Simulation summary

Q: What does r²SCAN+rVV10 give for MoCl5 adsorbed on a full inhibitor layer of (dimethylamino)trimethylsilane (bound by SiMe3(NMe2) → SiC3H9* + C2H6N*; 0.8 per nm²) on bare amorphous HfO2 (1.19 nm² cell) (remark: one patch of a glass that a learned potential made)?
A: The shortest chlorine–hafnium distance, from the molecule to the surface is 2.51 Å, the shortest molybdenum–oxygen distance, from the molecule to the surface is 1.76 Å, the precursor Mo height above the top non-hydrogen atom of the undisturbed layer is -1.3 Å and the net molecular charge in the adsorbed state (Bader partitioning) is -0.50 e.